Calculated properties

PBEsol predicts that YFe10Ge2 (space group Immm) (compare: mixture) has a V_0 (PBEsol) of 12.47 Å^3/atom, a formation energy calculated with the PBEsol functional of -0.148 eV per atom and a highest PBEsol on-site magnetic moment of 2.31 μ_B.

r2SCAN+U predicts that Mg9V16O25 (space group C2/m) has an E_form of -2.45 eV per atom.

r2SCAN+U gives PbFe4TeO9 (space group Pmc2_1) a crystal density of 5.70 g/cc.

r2SCAN predicts that W4Si3 (space group I-43d) has a magnetization M of 0.00 μB/atom.

r2SCAN gives NiPd2Cu2Au (space group P4/mmm) a maximum local moment m_max of 1.03 μ_B, a net magnetization of 0.19 T, an abs((N_↑ − N_↓)/(N_↑ + N_↓)) at E_F of 54 % and an E(lowest non-FM order) − E(FM) of 5.9 meV per magnetic atom.

r2SCAN gives the (110) facet of FeSi (iron monosilicide) (space group C2/m) a vacuum work function of 4.85 eV.

r2SCAN predicts that Os2HfSi (space group Fm-3m) has a shear modulus of 118 GPa and a Young's modulus of elasticity of 310 GPa.

diffusion Monte Carlo on cohesion (with LDA's fixed nodes, against r2SCAN+rVV10) gives B3PS2 (space group R3m) a DMC correction to E_coh of -0.18 eV per atom.

r2SCAN gives Co2Hf2NbN5 (space group C2/m) a crystal density of 9.70 g/cc, an energy above the lowest-energy combination of other phases of 98 meV/atom and a crystal binding energy relative to isolated atoms of 6.32 eV per atom.

r2SCAN+U gives Mn2FeRuO6 (space group R3) a maximum local moment m_max of 3.93 μ_B and a net magnetization of 0.22 T.

r2SCAN predicts that Sc2IrO5 (space group C2/c) has a magnetization M of 0.00 μB/atom.

r2SCAN gives the (01-11) surface of Cr2TiCN2 (space group P-3m1) a surface energy of 2.32 J/m².

the RPA on formation and cohesion (on r2SCAN's orbitals) gives dolomite calcium magnesium carbonate (space group R-3) an ACFDT-RPA formation energy of -2.35 eV per atom and a RPA atomization energy per atom of 5.53 eV per atom. Experiment gives it a formation enthalpy of -2.4092 eV/atom (dolomite, 298 K).

PBEsol+DMFT at 600 K with a fixed double counting, paramagnetic predicts that Co6C9H14Se6 (space group Cm) (double counting: fixed, bands: pbesol, kelvin: 600) has a band gap of the paramagnetic state from DMFT of 0.0 eV, a DFT+DMFT mass enhancement factor of 1.65, a linear specific-heat coefficient γ (DMFT, per f.u.) of 78.6 mJ/(mol K²), a largest persistent on-site moment along one axis in the paramagnetic DMFT solution of 0.52 μ_B and a largest single-axis instantaneous local moment from dynamical mean-field theory of 1.62 μ_B.

r2SCAN predicts that the (110) surface of Sr2FeRuO6 (space group P1) (remark: may be polar) has a surface energy of 1.36 J/m².

PBEsol+DMFT at 600 K with a fixed double counting predicts that Co3Ga2 (space group R-3m) (double counting: fixed, bands: pbesol, kelvin: 600) has a magnetic-ion contribution to the states at the poorer edge of the DMFT gap (0 if there is no gap or a wide band sets it) of 0.00 %.

r2SCAN+rVV10 gives Pb2SnGeTe4 (space group Imma) a crystal density of 7.35 g/cc, an energy above the lowest-energy combination of other phases of 35 meV/atom and a crystal binding energy relative to isolated atoms of 3.27 eV per atom.

r2SCAN+rVV10 gives Y2Co2Se5 (space group C2/c) a magnetization M of 0.00 μB/atom.

r2SCAN predicts that the (10-11) facet of hexagonal tantalum diboride has a vacuum work function of 4.43 eV. Experiment gives TaB2 (P6/mmm) a work function of 4.06 eV (extrapolated to 0 K from linear high-temperature dependence).

r2SCAN+U predicts that Ni2FeSbO6 (space group Pna21) has a crystal density of 5.92 g/cc and an energy above the lowest-energy combination of other phases of 52 meV/atom.

r2SCAN+rVV10 predicts that BiRuTaO7 (space group P2_1) has a crystal density of 7.52 g/cc, an energy above the lowest-energy combination of other phases of 85 meV/atom and a crystal binding energy relative to isolated atoms of 5.53 eV per atom.

r2SCAN predicts that Mo4RhB4 (space group C2/m) has an E_form of -0.40 eV per atom.

r2SCAN predicts that Y2ScBi2Te (space group P6_3/mmc) has a shear modulus of 36 GPa and a Young's modulus of elasticity of 89 GPa.

r2SCAN+rVV10 gives CoCu2GeAs3 (space group P-1) a volume of 15.7 Å^3/atom.